DFT results

Formula & Case & Functional & Remark & Result \\
\hline
dissociation of adsorbed SiHI$_2$ into adsorbed SiHI and I on Mo(111) & - & harmonic transition-state theory on optB88-vdW//rev-vdW-DF2 & the same calculation in rev-vdW-DF2 missed its lab check on barriers; the saddle is mainly another motion than the bond's breaking; a reactant or product has no intact minimum; further bonds break past the saddle & decadic logarithm of the forward rate coefficient in s⁻¹ at 200 °C 12.0; decadic logarithm of the forward rate coefficient in s⁻¹ at 300 °C 12.1; decadic logarithm of the forward rate coefficient in s⁻¹ at 400 °C 12.1 \\
the reaction SiClCH3* → CH3* + SiCl* on Si-terminated tetragonal WSi2(112) & - & harmonic transition-state theory on RPBE//rev-vdW-DF2 & the surface itself rearranges; a much lower path may exist & decadic logarithm of the forward rate coefficient in s⁻¹ at 200 °C -1.2; decadic logarithm of the forward rate coefficient in s⁻¹ at 300 °C 1.2; decadic logarithm of the forward rate coefficient in s⁻¹ at 400 °C 2.9; common logarithm of the rate constant of the back reaction in s⁻¹ per site, at 300 °C and unit coverages -1.1 \\
*CH$_3$C(CH$_3$)N → *CH$_3$C(CH$_2$)N + *H on Al$_3$Ta(110) (Al-terminated) & - & harmonic transition-state theory on rev-vdW-DF2 & this method missed its lab check on barriers & decadic logarithm of the forward rate coefficient in s⁻¹ at 200 °C 2.1; decadic logarithm of the forward rate coefficient in s⁻¹ at 300 °C 3.8; decadic logarithm of the forward rate coefficient in s⁻¹ at 400 °C 5.0; common logarithm of the rate constant of the back reaction in s⁻¹ per site, at 300 °C and unit coverages 9.4 \\
CH$_2$C(C)O(a) → CH$_2$CO(a) + C(a) on the ruthenium (10$\bar{1}$5) surface & - & harmonic transition-state theory on RPBE//rev-vdW-DF2 & - & decadic logarithm of the forward rate coefficient in s⁻¹ at 200 °C -0.4; decadic logarithm of the forward rate coefficient in s⁻¹ at 300 °C 2.1; decadic logarithm of the forward rate coefficient in s⁻¹ at 400 °C 3.9; common logarithm of the rate constant of the back reaction in s⁻¹ per site, at 300 °C and unit coverages 7.7 \\
reaction Al(Me-amd)Cl* → AlCl* + Me-amd* on Al-terminated RuAl(100) & Me-amd: N,N'-dimethylacetamidinate & harmonic transition-state theory on r2SCAN+rVV10//rev-vdW-DF2 & the same calculation in rev-vdW-DF2 missed its lab check on barriers & decadic logarithm of the forward rate coefficient in s⁻¹ at 200 °C 7.9; decadic logarithm of the forward rate coefficient in s⁻¹ at 300 °C 9.1; decadic logarithm of the forward rate coefficient in s⁻¹ at 400 °C 9.9; common logarithm of the rate constant of the back reaction in s⁻¹ per site, at 300 °C and unit coverages 9.5 \\
I transfer from adsorbed SiH$_2$I$_2$ to the Si/Ti-terminated C54-TiSi$_2$(131) surface (unit cell with a < b < c) to give SiH$_2$I* and I* & - & harmonic transition-state theory on RPBE//rev-vdW-DF2 & an adsorbate has partly split; it probably has a faster way to split & decadic logarithm of the forward rate coefficient in s⁻¹ at 200 °C 11.7; decadic logarithm of the forward rate coefficient in s⁻¹ at 300 °C 11.9; decadic logarithm of the forward rate coefficient in s⁻¹ at 400 °C 12.0 \\
reaction TiCp(NH)* → Ti(NH)* + (Cp)* on N/Ti-terminated TiN(100) & - & harmonic transition-state theory on rev-vdW-DF2 & this method missed its lab check on barriers & decadic logarithm of the forward rate coefficient in s⁻¹ at 200 °C -7.6; decadic logarithm of the forward rate coefficient in s⁻¹ at 300 °C -3.9; decadic logarithm of the forward rate coefficient in s⁻¹ at 400 °C -1.3; common logarithm of the rate constant of the back reaction in s⁻¹ per site, at 300 °C and unit coverages 11.2 \\
*HCHO → *CH$_2$ + *O on Al$_3$Ti(110) (Al-terminated) & - & harmonic transition-state theory on r2SCAN+rVV10//rev-vdW-DF2 & the same calculation in rev-vdW-DF2 missed its lab check on barriers & decadic logarithm of the forward rate coefficient in s⁻¹ at 200 °C 9.5; decadic logarithm of the forward rate coefficient in s⁻¹ at 300 °C 10.2; decadic logarithm of the forward rate coefficient in s⁻¹ at 400 °C 10.7; common logarithm of the rate constant of the back reaction in s⁻¹ per site, at 300 °C and unit coverages -7.6; reactive sticking coefficient at 300 °C (log10) 0.0 \\
splitting of chemisorbed Co(NO) into a cobalt adatom and adsorbed NO on Co(0001) & - & harmonic transition-state theory on r2SCAN+rVV10//rev-vdW-DF2 & the same calculation in rev-vdW-DF2 missed its lab check on barriers; a ligand is bound by another atom than usual & decadic logarithm of the forward rate coefficient in s⁻¹ at 200 °C 11.9; decadic logarithm of the forward rate coefficient in s⁻¹ at 300 °C 12.1; decadic logarithm of the forward rate coefficient in s⁻¹ at 400 °C 12.3 \\
reaction CHCHC* → CHC* + CH* on Al-terminated γ-TiAl(110) & - & harmonic transition-state theory on RPBE//rev-vdW-DF2 & - & decadic logarithm of the forward rate coefficient in s⁻¹ at 200 °C 7.8; decadic logarithm of the forward rate coefficient in s⁻¹ at 300 °C 8.7; decadic logarithm of the forward rate coefficient in s⁻¹ at 400 °C 9.4; common logarithm of the rate constant of the back reaction in s⁻¹ per site, at 300 °C and unit coverages 4.3 \\
the reaction cyclo[CCCHCHCH]* → CHCHCHCC* on Si-terminated CoSi2(111) & - & harmonic transition-state theory on optB88-vdW//rev-vdW-DF2 & the same calculation in rev-vdW-DF2 missed its lab check on barriers & decadic logarithm of the forward rate coefficient in s⁻¹ at 200 °C -2.2; decadic logarithm of the forward rate coefficient in s⁻¹ at 300 °C 0.5; decadic logarithm of the forward rate coefficient in s⁻¹ at 400 °C 2.4; log10(k_−1/s⁻¹), reverse step, T = 300 °C 5.6 \\
reaction (Cp)* → CHCHCHCHCH* on Si-terminated NbSi2(10-12) & - & harmonic transition-state theory on rev-vdW-DF2 & this method missed its lab check on barriers & decadic logarithm of the forward rate coefficient in s⁻¹ at 200 °C 0.1; decadic logarithm of the forward rate coefficient in s⁻¹ at 300 °C 2.3; decadic logarithm of the forward rate coefficient in s⁻¹ at 400 °C 3.8; log10(k_−1/s⁻¹), reverse step, T = 300 °C -0.2 \\